Calculated properties

Formula	Case	Theory	Remark	Result
adsorption system SiOC(CH$_3$)(CHC(CH$_3$)(O)) on ruthenium (10-11)	-	optB88-vdW//rev-vdW-DF2	the same calculation in rev-vdW-DF2 missed its lab check	formation energy (against CH4(g), H2O(g), SiH4(g) and H2(g)) 1.46 eV
missing oxygen atom in a low-density amorphous InGaZnO$_4$ network of 5.24 g/cm³	sample mean	HSE06 (relaxed in HSE06)	a learned potential made the glass; not checked against measurements	long-range migration barrier from the deepest site (charge +2) 1.71 eV